DFT results

crystal; symmetry; functional; result
La3Pd2ZnIn3; P-62m; DFT-r2SCAN; average volume per atom 24.3 A^3/atom
LaPtGeSi; Cmcm; DFT-r2SCAN; "single-crystal elastic constant C11 181 GPa; single-crystal elastic constant C12 77.0 GPa; single-crystal elastic constant C13 66.0 GPa; single-crystal elastic constant C22 192 GPa; single-crystal elastic constant C23 89.5 GPa; single-crystal elastic constant C33 195 GPa"
Rb2MnGeCl6; Fm-3m; r2SCAN+U+rVV10; average volume per atom 26.8 A^3/atom
RbPtOsO6; Imma; DFT-r2SCAN; enthalpy of formation -1.09 eV per atom